Computed values

r²SCAN predicts that the (001) surface of orthorhombic PbSc2S4 (Pnma, No. 62) has a surface energy of 0.53 J/m².
r²SCAN predicts that the (010) surface of monoclinic CsAlSe2 (C2/c, No. 15) has a surface energy of 0.10 J/m².
r²SCAN predicts that orthorhombic Sc4InSe6 (Cmcm, No. 63) has a bulk elastic modulus of 52 GPa.
r²SCAN predicts that gadolinium zirconate pyrochlore has a theoretical density of 6.85 g cm⁻³, an energy above the convex hull of competing phases of 19 meV per atom and a crystal binding energy relative to isolated atoms of 7.32 eV/atom.